1. YHPo (space group P-6m2): DFT (r2SCAN) E_form -1.11 eV per atom